First-principles data

RbLi2AsBr6 (R-3); PBEsol; conduction-band effective mass 0.76 m0
tetragonal MgCu₂GeSe₄ (No. 121), uniaxial strain ε = +3% along [001]; PET-OMat-S (machine-learned potential); strain energy per atom 2.904 meV/atom; uniaxial stress (tension positive) 1.355 GPa
RbSe3Br (R3m); r2SCAN (remark: doubtful); harmonic mean of the directional hole effective masses 2.509 m0
tetragonal KMg₄SbBi₂ (No. 123), uniaxial strain ε = +1.6% along [001]; LAK; calculated VBM–CBM gap 0.98 eV
tetragonal PtPd₂In (No. 123); vdW-DF3-opt2; near-Fermi-level density of states (DOS, window half-width ≈ 0.2 eV) 0.806 states/eV per atom; mean Fermi velocity ⟨v_F⟩ 3.597 10⁵ m/s
cubic V₃In (No. 223), at a pressure of 6 GPa; MACE-MPA-0 (machine-learned potential) (remark: without LO-TO splitting); maximum zone-center phonon frequency (no LO-TO splitting) 209 1/cm
tetragonal NbRuCo₂ (No. 123), shear strain of +1.5% between the [001] and [110] directions; r2SCAN; near-Fermi-level density of states (DOS, window half-width ≈ 0.2 eV) 0.905 states/eV per atom; mean Fermi velocity ⟨v_F⟩ 3.548 10⁵ m/s; strain energy per atom 1.559 meV/atom; τ_shear 2.653 GPa
cubic Li₆SbO₅I (No. 216); r2SCAN+D3(BJ)-ATM; E_form -1.89 eV atom⁻¹